formula & space group & system & theory & remark & result \\
\hline
hexagonal InV$_4$C$_2$As & P$\bar{6}$m2, #187 & (11$\bar{2}$0)-oriented surface, film 7.6 angstroms in thickness & BEEF-vdW & - & work function φ 4.3 eV \\
tetragonal InAgAu & I4mm, #107 & (110)-oriented surface, film 9.0 angstroms in thickness & HSE06 & doubtful: it includes the strain energy of another functional's geometry & surface energy σ 0.5 J/m^2 \\
tetragonal Zr$_5$BN$_4$ & I4/m, #87 & Ti atom occupying a Zr lattice site (next to 1 B and 5 N), site fraction 1/15 & r²SCAN & - & unit-cell edge length a 7.327 Å; unit-cell parameter c 4.614 Å; average distance from the impurity site to the 6 nearest atoms 2.266 Å; ΔV/V (per-atom volumes) -1.250 % \\
tetragonal AlB$_2$As$_3$ & I$\bar{4}$m2, #119 & - & r²SCAN & - & formation energy from the elements -0.1 eV per atom \\